Al–Sc pair (neutral atoms, isolated), lowest-energy state found, ratio of the interatomic potential to the unscreened nuclear repulsion
functional: scalar-relativistic r2SCAN
remark: not checked against measurements
screening function χ at an internuclear separation of 1.6 Å: 0.00246
screening function χ at an internuclear separation of 1.8 Å: 0.00120
screening function χ at an internuclear separation of 2 Å: 0.000277
screening function χ at an internuclear separation of 2.2 Å: -0.000384
screening function χ at an internuclear separation of 2.4 Å: -0.000768

F–Ne pair (neutral atoms, isolated), lowest-energy state found, ratio of the interatomic potential to the unscreened nuclear repulsion
functional: scalar-relativistic r2SCAN
remark: not checked against measurements
screening function χ at an internuclear separation of 1.3 Å: 0.00577
screening function χ at an internuclear separation of 1.4 Å: 0.00375
screening function χ at an internuclear separation of 1.5 Å: 0.00240
screening function χ at an internuclear separation of 1.6 Å: 0.00151
screening function χ at an internuclear separation of 1.8 Å: 0.000556
screening function χ at an internuclear separation of 2 Å: 0.000167

Cr–Os pair (neutral atoms, isolated), lowest-energy state found, ratio of the interatomic potential to the unscreened nuclear repulsion
functional: scalar-relativistic r2SCAN
remark: not checked against measurements
screening function χ at an internuclear separation of 0.7 Å: 0.0183
screening function χ at an internuclear separation of 0.8 Å: 0.0117
screening function χ at an internuclear separation of 0.9 Å: 0.00755

Mg–Fe pair (neutral atoms, isolated), lowest-energy state found, ratio of the interatomic potential to the unscreened nuclear repulsion
functional: scalar-relativistic r2SCAN
remark: not checked against measurements
screening function χ at an internuclear separation of 1 Å: 0.0125
screening function χ at an internuclear separation of 1.1 Å: 0.00866
screening function χ at an internuclear separation of 1.2 Å: 0.00608
screening function χ at an internuclear separation of 1.3 Å: 0.00435
screening function χ at an internuclear separation of 1.4 Å: 0.00317
screening function χ at an internuclear separation of 1.5 Å: 0.00235

an isolated pair of neutral Mo and Cs atoms, lowest electronic state found, the interaction energy over the bare nuclei's repulsion
functional: scalar-relativistic r2SCAN
remark: not checked against measurements
screening function χ at an internuclear separation of 1.4 Å: 0.00238
screening function χ at an internuclear separation of 1.5 Å: 0.00172
screening function χ at an internuclear separation of 1.6 Å: 0.00124
screening function χ at an internuclear separation of 1.8 Å: 0.000634
screening function χ at an internuclear separation of 2 Å: 0.000329
screening function χ at an internuclear separation of 2.2 Å: 0.000169

Cl–V pair (neutral atoms, isolated), lowest-energy state found, ratio of the interatomic potential to the unscreened nuclear repulsion
functional: scalar-relativistic r2SCAN
remark: not checked against measurements
screening function χ at an internuclear separation of 0.5 Å: 0.0739
screening function χ at an internuclear separation of 0.6 Å: 0.0527
screening function χ at an internuclear separation of 0.7 Å: 0.0378

Si–Re pair (neutral atoms, isolated), lowest-energy state found, ratio of the interatomic potential to the unscreened nuclear repulsion
functional: scalar-relativistic r2SCAN
remark: not checked against measurements
screening function χ at an internuclear separation of 0.25 Å: 0.162
screening function χ at an internuclear separation of 0.3 Å: 0.124
screening function χ at an internuclear separation of 0.35 Å: 0.0967
screening function χ at an internuclear separation of 0.4 Å: 0.0769
screening function χ at an internuclear separation of 0.45 Å: 0.0615
screening function χ at an internuclear separation of 0.5 Å: 0.0493

Li–Re pair (neutral atoms, isolated), lowest-energy state found, ratio of the interatomic potential to the unscreened nuclear repulsion
functional: scalar-relativistic r2SCAN
remark: not checked against measurements; lacks spin-orbit coupling, which matters here
screening function χ at an internuclear separation of 0.7 Å: 0.0265
screening function χ at an internuclear separation of 0.8 Å: 0.0184
screening function χ at an internuclear separation of 0.9 Å: 0.0128
screening function χ at an internuclear separation of 1 Å: 0.00885
screening function χ at an internuclear separation of 1.1 Å: 0.00620
screening function χ at an internuclear separation of 1.2 Å: 0.00443

Si–Hf pair (neutral atoms, isolated), lowest-energy state found, ratio of the interatomic potential to the unscreened nuclear repulsion
functional: scalar-relativistic r2SCAN
remark: not checked against measurements
screening function χ at an internuclear separation of 0.6 Å: 0.0323
screening function χ at an internuclear separation of 0.7 Å: 0.0221
screening function χ at an internuclear separation of 0.8 Å: 0.0158

Li–Mn pair (neutral atoms, isolated), lowest-energy state found, ratio of the interatomic potential to the unscreened nuclear repulsion
functional: scalar-relativistic r2SCAN
remark: not checked against measurements
screening function χ at an internuclear separation of 2.2 Å: -0.000158
screening function χ at an internuclear separation of 2.4 Å: -0.000488

V–Re pair (neutral atoms, isolated), lowest-energy state found, ratio of the interatomic potential to the unscreened nuclear repulsion
functional: scalar-relativistic r2SCAN
remark: not checked against measurements; r2SCAN's free V atom has a configuration that isn't the lowest in CCSD(T); lacks spin-orbit coupling, which matters here
screening function χ at an internuclear separation of 1.6 Å: -6.28e-05
screening function χ at an internuclear separation of 1.8 Å: -0.000226

Ti–Fe pair (neutral atoms, isolated), lowest-energy state found, ratio of the interatomic potential to the unscreened nuclear repulsion
functional: scalar-relativistic r2SCAN
remark: not checked against measurements; r2SCAN's free Ti atom has a configuration that isn't the lowest in CCSD(T)
screening function χ at an internuclear separation of 0.8 Å: 0.0147
screening function χ at an internuclear separation of 0.9 Å: 0.00934
screening function χ at an internuclear separation of 1 Å: 0.00578
screening function χ at an internuclear separation of 1.1 Å: 0.00334
screening function χ at an internuclear separation of 1.2 Å: 0.00167
screening function χ at an internuclear separation of 1.3 Å: 0.000603